DFT results

wurtzite MgO (space group P63mc), neutral O vacancy, 36-atom cell, Mg-rich | DFT-r2SCAN (remark: doubtful: it includes the strain energy of another functional's geometry) | formation energy: 0.96 eV
gallium monoselenide (space group P-6m2), neutral Li_{i}, in-plane strain: -0.75% biaxial, plane: (0001), cell size: 32 atoms, μ_Se at the Se-rich limit | r2SCAN+D3(BJ) (remark: doubtful: it includes the strain energy of another functional's geometry) | formation energy: -0.20 eV
ordered Al0.75In0.25 (space group I4/mmm), neutral V_{Al} (site 1 of 2), supercell size: 36 atoms, chemical potential limit: In-rich | DFT-r2SCAN | formation energy: 0.17 eV
HfTa2Si6 (space group C222), neutral N_{i}, 36-atom cell, μ_i = μ_i(pure element) | DFT-PBEsol | formation energy: 0.73 eV
Al2B3N5 (space group R3m), neutral V_{Al} (site 1 of 2), 40-atom cell, μ_i = μ_i(pure element) | MACE-MPA-0 (machine-learned potential) | formation energy: 5.10 eV
Al2NP (space group R-3m), neutral V_{Al}, 28-atom cell, μ_i = μ_i(pure element) | PET-OMAD-S (machine-learned potential) | formation energy: -0.85 eV
In4AsPO10 (space group P1), neutral In vacancy (site 4 of 4), 32-atom cell, from the pure elements | vdW-DF2 (remark: doubtful: it includes the strain energy of another functional's geometry) | formation energy: 5.25 eV
ordered TiTa0.5Nb0.5C2 (space group R3m), neutral Ta_{Nb}, 32-atom cell, μ_i = μ_i(pure element) | DFT-PBEsol | formation energy: -0.15 eV
hexagonal CsMgCl3 (space group P63/mmc), neutral Mg vacancy, 30-atom cell, from the pure elements | DFT (LDA) (remark: doubtful: it includes the strain energy of another functional's geometry) | formation energy: 8.15 eV
Sn2Pb3Se4Te (space group I4mm), neutral V_{Pb} (next to 5 Se and 1 Te), 30-atom cell, μ_i = μ_i(pure element) | rev-vdW-DF2 (remark: doubtful: it includes the strain energy of another functional's geometry) | formation energy: 1.88 eV
ordered ScZnIn0.5Ga0.5O4 (space group Cm), neutral V_{Sc} (site 2 of 2), 28-atom cell, μ_i = μ_i(pure element) | PW91 (remark: doubtful: it includes the strain energy of another functional's geometry) | formation energy: 11.94 eV
ordered Ge0.75Si0.25O2 (space group P2/m), neutral Si_{Ge} (site 2 of 2), 48-atom cell, μ_i = μ_i(pure element) | DFT-r2SCAN | formation energy: -3.05 eV